Within r2SCAN, the (010) surface plane of Tl<sub>3</sub>VSe<sub>4</sub> in Pnma is found to have a valence band maximum below the vacuum level of 5.34 eV.
Within r2SCAN+rVV10, the (01-15) surface plane of Pb<sub>4</sub>TeF<sub>6</sub> in R-3m is found to have a valence band maximum below the vacuum level of 4.92 eV.
Within r2SCAN+rVV10, the (0001) surface of NaIrSe2 in R-3m is found to have a valence band maximum below the vacuum level of 2.23 eV.
Within r2SCAN, the (110) surface plane of Rb<sub>2</sub>CuVO<sub>4</sub> in Pmn2<sub>1</sub> is found to have a valence band maximum below the vacuum level of 3.91 eV.
Within r2SCAN+rVV10, the (001) surface plane of In<sub>2</sub>TiSe<sub>5</sub> in P-1 is found to have a valence band maximum below the vacuum level of 6.03 eV.
Within r2SCAN, the (100) surface plane of CaZr(AsO<sub>4</sub>)<sub>2</sub> in I-4m2 is found to have a valence band maximum below the vacuum level of 7.75 eV.
Within r2SCAN+rVV10, the (201) surface plane of PbSn<sub>3</sub>O<sub>8</sub> in P2/m is found to have a valence band maximum below the vacuum level of 7.53 eV.
Within r2SCAN+rVV10, the (110) surface plane of VTcTe in F-43m is found to have a valence band maximum below the vacuum level of 4.12 eV.
Within r2SCAN, the (203) surface of Ge4Si5O18 in C2 is found to have a valence band maximum below the vacuum level of 8.25 eV.
Within r2SCAN+rVV10, the (0001) surface plane of Cu<sub>2</sub>VTe<sub>2</sub> in P-3m1 is found to have a valence band maximum below the vacuum level of 4.43 eV.
The (111) surface plane of MgIr<sub>2</sub>O<sub>4</sub> in Fd-3m was studied in r2SCAN, where its valence band maximum below the vacuum level equals 5.72 eV.
Within r2SCAN, the (100) surface plane of TlPbZrTaO<sub>6</sub> in Aem2 is found to have a valence band maximum below the vacuum level of 5.37 eV.